Task: estimate the DFT (PBEsol) result for Zn2AuEuGe (I4mm, tetragonal).
Answer: density ρ 9.548 g/cm^3, mean nearest-neighbour (NN) spacing 2.663 angstrom, a-axis lattice constant 4.175 angstrom, cell length c 11.02 angstrom and average Eu-site bond length (16 nearest neighbors) 3.335 angstrom

Task: estimate the DFT (r2SCAN) result for tetragonal Ba$_2$Zn$_7$In (P$\bar{4}$m2).
Answer: density ρ 6.156 g/cm^3, mean nearest-neighbour (NN) spacing 2.830 angstrom, a-axis lattice constant 4.557 angstrom, cell length c 11.00 angstrom and average In-site bond length (4 nearest neighbors) 2.742 angstrom

Task: estimate the HSE06+D3 result for hexagonal ZrClI$_3$ (P6$_3$mc).
Answer: density ρ 3.413 g/cm^3, mean nearest-neighbour (NN) spacing 2.532 angstrom, a-axis lattice constant 8.960 angstrom and Zr-site bond distance averaged over the first neighbor shell 2.311 angstrom

Task: estimate the r2SCAN+D3(BJ) result for Ga2SeS (P-3m1).
Answer: density ρ 4.529 g/cm^3, mean nearest-neighbour (NN) spacing 2.392 angstrom, a-axis lattice constant 3.665 angstrom, cell length c 15.79 angstrom and average Ga-site bond length (4 nearest neighbors) 2.402 angstrom